compound	symmetry	system	theory	remark	result
WMoO6	Pmm2	uniaxially strained by +0.75% along [001]	DFT (PBEsol)	-	V/N 14.0 Å^3/atom
Hf2Ag	Fmmm	-	DFT (PBE)	-	V/N 20.8 Å^3/atom
zinc-blende SiGe	F-43m	-	AM05	-	V/N 21.5 Å^3/atom
Ti2SiGe	P-6m2	-1.6% biaxial strain in the (0001) plane	DFT (PBEsol)	doubtful	N(E) within ~0.2 eV of EF 0.587 states/eV per atom
SnBiSbS4	-	2D sheet	DFT (PBEsol)	-	mean nearest-neighbour (NN) spacing 2.754 Å; distance between the outermost atomic planes 9.887 Å; lattice constant a 3.957 Å; mean first-shell distance ⟨R⟩ for the S site 2.821 Å
Ge3Sn	P-4m2	-	MACE-MPA-0 (machine-learned potential)	-	bulk elastic modulus 57 GPa
ZrTi3O8	Cmmm	+3% shear strain between [100] and [010]	DFT-LDA	-	mean nearest-neighbour (NN) spacing 1.945 Å; distance from oxygen to the closest atom in its first coordination shell 1.918 Å; maximum first-shell O–neighbour separation r_max 2.060 Å
InAlB2As4	R3m	-	DFT-LDA	doubtful: it includes the strain energy of another functional's geometry	heat of formation 0.10 eV per atom
ScAlN2	Pm	-	PET-OMat-S (machine-learned potential)	-	heat of formation -1.53 eV per atom
wurtzite GaN	-	uniaxially strained by +2% along [1-100]	WC	doubtful	stress along the uniaxial loading direction (positive for tension) 5.349 GPa
TiSiO4	F-43m	cell parameters taken from ZrSiO4	hybrid DFT (HSE06)	-	calculated VBM–CBM gap 4.94 eV
In4AlP3Sb2	R3m	-	SCAN	doubtful: it includes the strain energy of another functional's geometry	heat of formation -0.23 eV per atom
fluorite-type CoSi2	-	+1.6% isotropic strain within the (110) plane	PET-MAD-S 1.6 (machine-learned potential)	without LO-TO splitting	highest optical phonon frequency at Γ 312 cm^-1
HfNb2CrC4	R3m	-	PET-OMat-S (machine-learned potential)	-	polycrystalline shear modulus in the Voigt-Reuss-Hill approximation 153.6 GPa; Young's modulus (Voigt–Reuss–Hill average) 382.1 GPa; C11 450.8 GPa; C12 147.9 GPa; C13 159.7 GPa; C33 401.9 GPa
PtCoSi2	Pmc21	uniaxially strained by +1.2% along [100]	DFT (PBE)	-	lattice constant a 3.436 Å; lattice parameter b 5.937 Å; lattice constant c 5.299 Å; D_calc 9.530 g/cc; mean nearest-neighbour (NN) spacing 2.309 Å; distance from cobalt to the closest atom in its first coordination shell 2.276 Å
half-Heusler ScAuSn	F-43m	-	rev-vdW-DF2	-	bulk elastic modulus 92 GPa